rhombohedral Pb₅S₄Se (R-3m) by PET-OMat-S (machine-learned potential) (remark: without LO-TO splitting) => maximum zone-center phonon frequency (no LO-TO splitting) 222 cm⁻¹
monoclinic AlInO₃ (C2/m) by MACE-MPA-0 (machine-learned potential) (remark: without LO-TO splitting) => maximum zone-center phonon frequency (no LO-TO splitting) 752 cm⁻¹
cubic AuCo₃ (Pm-3m) by EAM (force field) (remark: without LO-TO splitting) => maximum zone-center phonon frequency (no LO-TO splitting) 249 cm⁻¹
orthorhombic CuCo (Pmmn) by DFT (PBEsol) (remark: without LO-TO splitting) => maximum zone-center phonon frequency (no LO-TO splitting) 286 cm⁻¹